crystal; symmetry; case; functional; remark; result
tetragonal strontium hafnate; I4/mcm, no. 140; P-for-O substitution (6-fold site), site fraction 1/18; GGA-PBEsol; -; "lattice constant a 5.704 angstrom; unit cell dimension c 8.606 angstrom; average distance from the dopant site to its 2 nearest neighbors 2.470 angstrom; ΔV/V (per-atom volumes) 4.187 %"
Sb4Se3Te2S; Pm, no. 6; -; HSE; doubtful: it includes the strain energy of another functional's geometry; mixing enthalpy with respect to P2/m Sb4Se3Te3 and P2/m Sb4Se3S3 12.43 meV per atom